DFT results

compound & case & functional & remark & result \\
\hline
originally adsorbate-free Ge(100) with buckled dimer rows in p(2×2) order, with 4.7 H nm⁻² added by adsorption & lateral cell area of 1.28 nm² & r2SCAN+rVV10 & - & Q$_{Bader}$ (mean) of added H bound to 1 Ge -0.31 e; mean H-Ge bond length for added hydrogen bonded to 1 Ge 1.538 angstrom \\
HCl/β-Si$_{3}$N$_{4}$(10$\bar{1}$0) (6.8 molecules nm⁻² adsorbed on the clean surface) & lateral cell area of 1.32 nm² & r2SCAN+rVV10 & a rebuilt layer, which a real surface needn't reach & Q$_{Bader}$ (mean) of added Cl bound to 1 Si -0.78 e; mean Cl-Si bond length for added chlorine bonded to 1 Si 2.058 angstrom \\
otherwise bare In$_{2}$O$_{3}$(111) slab in the bixbyite structure carrying 1.7 adsorbed HCl per nm² & lateral cell area of 1.78 nm² & r2SCAN+rVV10 & - & Q$_{Bader}$ (mean) of added H bound to 1 O 0.58 e; mean H-O bond length for added hydrogen bonded to 1 O 0.964 angstrom \\
HF/TiO$_{2}$(110) (rutile, 2.6 molecules nm⁻² adsorbed on the clean surface) & lateral cell area of 1.15 nm² & r2SCAN+rVV10 & a rebuilt layer, which a real surface needn't reach; sensitive to the slab's thickness & Q$_{Bader}$ (mean) of added F bound to 1 Ti -0.64 e; mean F-Ti bond length for added fluorine bonded to 1 Ti 1.798 angstrom \\
initially bare a-InGaZnO$_{4}$ with 3.4 HBr adsorbed per nm² & lateral cell area of 1.16 nm² & r2SCAN+rVV10 & a rebuilt layer, which a real surface needn't reach; one patch of a glass that a learned potential made & Q$_{Bader}$ (mean) of added Br bound to 1 Ga -0.54 e; mean Br-Ga bond length for added bromine bonded to 1 Ga 2.288 angstrom \\
rearranged fluorinated monoclinic HfO$_{2}$($\bar{1}$11) with surface F, after 2-for-1 replacement of oxygen by fluorine (1.5 O replaced per nm²) & lateral cell area of 1.31 nm² & r2SCAN+rVV10 & a rebuilt layer, which a real surface needn't reach & Q$_{Bader}$ (mean) of added F bound to 2 Hf -0.76 e; mean F-Hf bond length for added fluorine bonded to 2 Hf 2.124 angstrom \\
H-terminated Si(110) (one H per top Si atom) with 2.4 HF per nm² adsorbed & lateral cell area of 1.25 nm² & r2SCAN+rVV10 & a rebuilt layer, which a real surface needn't reach & Q$_{Bader}$ (mean) of added H bound to 1 Si -0.67 e; mean H-Si bond length for added hydrogen bonded to 1 Si 1.488 angstrom \\
Si$_{0.5}$Ge$_{0.5}$(100)-(2×1), with one H on each dimer atom, after replacing 1.6 H per nm² by Br & lateral cell area of 1.23 nm² & r2SCAN+rVV10 & one random arrangement of the alloy & Q$_{Bader}$ (mean) of added Br bound to 1 Si -0.70 e; mean Br-Si bond length for added bromine bonded to 1 Si 2.250 angstrom \\